crystal	symmetry	system	theory	remark	result
rock-salt HfC	Fm-3m	+1.5% uniaxial strain along [110]	PBEsol	-	volume 12 Å³ per atom
PbCd5Te2S4	P1	-	r²SCAN	-	formation energy -0.7 eV per atom
rhombohedral CsInS2	R-3m, #166	-	vdW-DF2	doubtful	hole mass (harmonic mean over directions) 0.597 m_e
tetragonal Ag3Cu	P4/mmm, #123	-	PBEsol	-	volume 15 Å³ per atom